As2Se3 with an amorphous structure, reaction Se-Se + H2 → Se-H + H-Se of one molecule with one Se-Se bond, at one 2.37 Å bond picked for a low transition state, with the attacked Se bonded to 1 Se and 1 As, and the leaving Se to 1 Se and 1 As at an angle of 86° to the bond, in the product by r2SCAN+rVV10 (remark: a learned potential made the glass) -> Bader charge of the attacked Se -0.13 e, Bader charge of the leaving Se -0.10 e, Bader charge of the molecule's attacking H -0.03 e, Bader charge of the transferred H -0.03 e
amorphous GeSe2, reaction Se-Se + H2 → Se-H + H-Se of one molecule with one Se-Se bond, at one 2.41 Å bond picked for a low transition state, with the attacked Se bonded to 1 Ge and 1 Se, and the leaving Se to 1 Se and 1 Ge at an angle of 96° to the bond, in the product by r2SCAN+rVV10 (remark: a learned potential made the glass; other bonds change too) -> Bader charge of the attacked Se -0.22 e, Bader charge of the leaving Se -0.19 e, Bader charge of the molecule's attacking H 0.00 e, Bader charge of the transferred H -0.01 e